Co(CH3C(O)CHC(CH2)O) adsorbed on Co(0001) by rev-vdW-DF2 -> shortest Co(adsorbate)–Co(surface) bond length 2.21 Å, shortest interfacial C–Co bond, adsorbate C to surface Co 2.05 Å, shortest interfacial O–Co bond, adsorbate O to surface Co 1.99 Å, longest C–C bond in the adsorbed species 1.50 Å, Co-O bond length of the adsorbed species 1.87 Å, d_max(C-O) within the adsorbate 1.36 Å